## ZnLa2N2 (I4/mmm)
r2SCAN results
density of states within about 0.4 eV of the Fermi level: 0.333 states/eV per atom
highest zone-centre vibration of the computed cell: 484.4 cm⁻¹

## TiSi4TaC6 (P3m1), -1.2% biaxial strain in the (10-10) plane
r2SCAN+SOC results
remark: doubtful: the average over energy may be far from the value at the Fermi level itself, and can even change the other way
density of states within about 0.4 eV of the Fermi level: 0.158 states/eV per atom

## PtRhCu10 (C2/m)
r2SCAN results
density of states within about 0.4 eV of the Fermi level: 0.406 states/eV per atom
highest zone-centre vibration of the computed cell: 260.3 cm⁻¹
energy of mixing from RhCu5 and PtCu5 in the Cmmm structure: 1.836 meV/atom

## TaCoNi (Imma)
r2SCAN results
density of states within about 0.4 eV of the Fermi level: 1.097 states/eV per atom
highest zone-centre vibration of the computed cell: 401.1 cm⁻¹

## TaVIr2O8 (Immm)
r2SCAN results
density of states within about 0.4 eV of the Fermi level: 0.308 states/eV per atom
spin polarisation near the Fermi level: 25.90 %
largest spin moment on one atom: 1.074 μB

## Sr3HfTi2Pt6 (Cmmm)
r2SCAN results
density of states within about 0.4 eV of the Fermi level: 0.586 states/eV per atom
highest zone-centre vibration of the computed cell: 246.5 cm⁻¹
energy of mixing from SrHfPt2 and SrTiPt2 in the P4/mmm structure: 4.502 meV/atom

## BaCa4Mg (P4/mmm)
mBEEF results
density of states within about 0.4 eV of the Fermi level: 1.034 states/eV per atom

## Y3GeC (Pm-3m)
HSE06 results
density of states within about 0.4 eV of the Fermi level: 0.372 states/eV per atom
highest zone-centre vibration of the computed cell: 522.2 cm⁻¹